{"compound": "GaIrOsTi", "space_group": "F4̄3m", "method": "DFT (r2SCAN)", "net magnetization [μ_B/atom]": 0.0}
{"compound": "Ir₂RbP₂", "space_group": "I4/mmm", "method": "r²SCAN+rVV10", "net magnetization [μ_B/atom]": 0.0}
{"compound": "Y₂C₂S", "space_group": "C2/m", "method": "DFT (r2SCAN)", "net magnetization [μ_B/atom]": 0.0}
{"compound": "Bi₂LaLi", "space_group": "P4/nmm", "method": "r²SCAN+rVV10", "net magnetization [μ_B/atom]": 0.0}
{"compound": "MoTeSe", "space_group": "P6₃mc", "method": "HSE06+D3", "net magnetization [μ_B/atom]": 0.0}
{"compound": "VSiAs", "space_group": "I4mm", "method": "DFT (r2SCAN)", "net magnetization [μ_B/atom]": 0.0}
{"compound": "SrPF₇", "space_group": "P2₁/m", "method": "DFT (r2SCAN)", "net magnetization [μ_B/atom]": 0.0}
{"compound": "Sc₂YSe₃Cl₃", "space_group": "Pmmn", "method": "r²SCAN+rVV10", "net magnetization [μ_B/atom]": 0.0}
{"compound": "SrC2-II", "space_group": "C2/c", "method": "DFT (r2SCAN)", "net magnetization [μ_B/atom]": 0.0}
{"compound": "AlZn₇", "space_group": "R3̄m", "method": "DFT (r2SCAN)", "net magnetization [μ_B/atom]": 0.0}
{"compound": "Sn₂I₃Br", "space_group": "Pmn2₁", "method": "r²SCAN+rVV10", "net magnetization [μ_B/atom]": 0.0}
{"compound": "scandium oxyhydroxide", "space_group": "R3m", "method": "r²SCAN+rVV10", "net magnetization [μ_B/atom]": 0.0}